1. 3C-SiC, vanadium substituting for C, q = +1, spin moment 2 μB, V relaxed off-site into an interstitial-vacancy-like configuration, without phonon-carrier scattering: PBEsol (partly with r2SCAN force constants) + T-matrix and Boltzmann transport (remark: the same calculation in r2SCAN missed its lab check on dopants that give free carriers; the defect's scattering is probably a little low; leaves out scattering by the defect's spin or reorientation; may not be converged in the phonon mesh; rough, as it's largely extrapolated to long waves; sensitive to a small gap between the defect's levels) phononic thermal conductivity at room temperature with 1 × 10²¹ defects per cubic centimetre 48.6 W/(m·K)